Simulation summary

reaction Sc(acac)3* → Sc(acac)2* + acac* on Al/Sc-terminated Al3Sc(111) precovered with 4.9 CH3 per nm², 2.03 nm² cell, acac: acetylacetonate by rev-vdW-DF2 (remark: DFT didn't follow the whole path) -> scandium-oxygen distance in the activated complex (bond being broken) 2.73 angstrom, magnitude of the TS imaginary frequency with the slab atoms held fixed 90 cm⁻¹, net atomic Bader charges summed over the adsorbate in the transition state -2.35 e, ZPE difference between transition state and initial state -0.01 eV